Simulation summary

We ran r2SCAN on HSE06 geometries on substitutional bismuth on the aluminum site in α-Al2O3 (space group No. 167) (charge -1, spin 1/2, about C3 symmetry, nucleus: Al with 6 O at 1.80 to 1.99 Å, 3.92 Å from the atom with the most spin, mean of 3 alike) (remark: the isotropic part lacks core polarization) and found that its isotropic ²⁷Al HFCC is 4.27 MHz and its ²⁷Al dipolar hyperfine coupling b (A_∥ = a_iso + 2b) is 0.51 MHz.
When the reaction Al(iPr-amd)I* → AlI* + iPr-amd* on Al-terminated NiAl(100) (iPr-amd: N,N'-diisopropylacetamidinate) is calculated with r2SCAN+rVV10//rev-vdW-DF2 (remark: the same calculation in rev-vdW-DF2 missed its lab check; DFT didn't follow the whole path), the transition-state energy relative to the adsorbed reactant is 1.10 eV.